Calculated properties

- a-InGaZnO4 at a low density of 5.24 g/cm³, O atom (bonded to 2 Ga and 1 Zn; 3.75 Å from the defect) at interstitial H (charge -1; as H on metal; nearest metals In at 1.7 Å, Ga at 3.1 Å, Ga at 3.5 Å, Zn at 3.7 Å and Ga at 3.7 Å): LAK on r2SCAN geometries (remark: such values missed their lab check; a learned potential made the glass; usually not the lowest form at this charge; the sign means little, as η is near 1) quadrupole coupling C_Q of ¹⁷O 4.70 MHz
- clean tungsten (110) surface, (cyclopentadienyl)tris(dimethylamido)hafnium adsorbed on a full inhibitor layer of benzaldehyde (bound by benzaldehyde → C7H5O* + ½ H2; 2.0 per nm²), less one molecule per cell,, 1.48 nm² surface unit cell: r2SCAN+rVV10 shortest distance from the molecule's C to the surface's W 2.13 Å, height of the precursor's Hf above the undisturbed layer's top heavy atom 2.2 Å, net Bader charge of the adsorbed molecule -0.94 e
- HfSiO4 (space group I41/amd), N on O's site, charge +3, spin 1, about C1 symmetry, nucleus: Hf with 8 O at 2.00 to 2.68 Å, 3.66 Å from the atom with the most spin: PBEsol on HSE06 geometries (remark: this charge is never the stable one; a lower, rearranged state exists) net spin on the atom (in its Voronoi cell) 0.009 electrons
- model 2 of the a-SiO2/a-InGaZnO4 interface with a nearby oxygen vacancy, interface 2, depth 5.7 Å into a-SiO2, 2 silicon neighbors: r2SCAN (remark: one site in one model; not converged with the cell's size; the same calculation in HSE06 missed its lab check) effective correlation energy U (charge +1) -0.11 eV
- atomic Cl adsorbed on fluorinated α-Al2O3(0001), with 5.1 terminal F and 5.1 bridging F per nm², coverage 0.73 per nm²: r2SCAN+rVV10 (remark: not checked against measurements) adsorption energy (negative if bound) -0.59 eV, adsorption energy (against half a free Cl2 molecule) 0.72 eV
- the gas-phase dissociative electron attachment e⁻ + SiH3(NEt2) → SiH2(NEt2) + H⁻: CCSD(T)//ωB97X-D3(BJ) (remark: not checked against measurements) thermochemical threshold energy at 0 K 3.06 eV
- diniobium nitride (space group P-31m), vacancy-assisted copper migration, substitutional on the Nb site, paired with V_Nb: optB86b-vdW on r2SCAN geometries (remark: not checked against measurements; activation energies built on it missed their lab check) migration barrier (within the (001) plane) 2.75 eV, upper bound on the migration barrier (in all three dimensions) 3.00 eV, top of the highest hop in which the guest moves (above the lowest guest-vacancy pair) 2.75 eV
- α-quartz silica, Sn_Si-O_i, charge +1, spin 1/2, about C1 symmetry, nucleus: Sn with 5 O at 1.88 to 2.24 Å, part of the defect, 2.2 Å from the atom with the most spin: HSE06 (remark: the isotropic part lacks core polarization) isotropic ¹¹⁹Sn hyperfine coupling a 54.7 MHz, axial ¹¹⁹Sn hyperfine coupling b (A∥ = a + 2b) 2.52 MHz